Computed values

PBEsol+DMFT predicts that tetragonal LaRu2Si2 [I4/mmm] has a calculated band gap of 0.0 eV. Measurements on LaRu2Si2 (I4/mmm) find a band gap of 0 eV (ThCr2Si2 type, a metal, no gap).
HSE06+D3(BJ) predicts that trigonal Hf3SSe5 [P31m] has a calculated band gap of 1.3 eV.